- SrIn3Sn [Cmcm]: r2SCAN meta-GGA minimum In–Sn interatomic distance 2.81 angstrom, nearest-neighbour spacing d(In–In) 2.94 angstrom, minimum Sr–In interatomic distance 3.79 angstrom
- NbV2O6 [P1]: r2SCAN+U net magnetization 0.00 μB per atom
- K2URuO6 [Fm-3m]: r2SCAN meta-GGA CIELAB lightness 55, CIELAB a* (+ red, − green) -10, CIELAB b* -5, C* (CIELAB color) 11
- CrAsO4 [Imma]: r2SCAN+U shifted to the HSE06 gap optical absorption edge at 1 μm⁻¹ (direct transitions only) 4.70 eV, theoretical absorption onset relative to the band gap 0.22 eV, optical absorption edge at 10 μm⁻¹ (direct transitions only) 5.84 eV, direct contribution to the absorption coefficient at 589 nm 0.00 per μm, ideal solar conversion efficiency of a 0.5 micron thick PV cell without phonon-assisted absorption 0.0 %
- TlCaUCl6 [P-31c]: HSE06 hybrid DFT theoretical lowest direct bandgap 3.12 eV
- FeP4 [C2/c]: r2SCAN meta-GGA hole mass 6° off the ab-plane normal 0.21 m0, effective mass of holes at 6° to the a-axis 2.1 m0, m_h* (∥ b) 3.5 m0
- InHfIrO6 [P4_2nm]: r2SCAN meta-GGA shear modulus 87.1 GPa, Young's modulus 231 GPa, negative ratio of transverse to axial strain 0.32, ρ_calc 8.86 g/cm³, B 216 GPa, universal anisotropy factor A_U 1.6
- Rb3Mn2Br4Cl3 [Immm]: r2SCAN+U+rVV10 ⟨V_Bader⟩(Rb) 28.5 Å^3, ⟨V_Bader⟩(Mn) 11.5 Å^3, ⟨V_Bader⟩(Br) 39.4 Å^3, ⟨V_Bader⟩(Cl) 29.9 Å^3
- Pd8BiTe2 [C2/m]: r2SCAN meta-GGA 5s orbital population per Te atom (occupied states) 1.8, mean energy of the filled tellurium 5s states measured from the Fermi level -12.45 eV, 5p orbital population per Te atom (occupied states) 4.0, mean energy of the filled tellurium 5p states measured from the Fermi level -4.85 eV
- LaMnAl11 [C2/m]: r2SCAN meta-GGA 3p orbital population per Al atom (occupied states) 2.1, mean energy of the filled aluminum 3p states measured from the Fermi level -4.10 eV
- Ce2BiN [P4/nmm]: r2SCAN+rVV10 logarithmic derivative of the magnetic moment with respect to volume 0.32, B 61.0 GPa
- Cs3NbTeS3 [R3m]: r2SCAN+rVV10 electron effective mass in the ab plane 1.6 m0, effective mass of electrons along the crystallographic c axis 1.0 m0
- KNa3FeH6 [R-3m]: r2SCAN meta-GGA theoretical lowest direct bandgap 1.38 eV
- Ba3Au2Sn4 [C2/m]: r2SCAN meta-GGA V/N 33.4 A^3/atom
- W5CrIr6 [Immm]: r2SCAN meta-GGA Fermi-level DOS including spin-orbit effects 0.47 per eV per atom, E_coh with spin-orbit coupling 6.91 eV/atom
- PdAl2 [Fm-3m]: r2SCAN meta-GGA ε_2 at 3 eV excluding the intraband (Drude) term 2.8, ε_2 at 5 eV excluding the intraband (Drude) term 6.1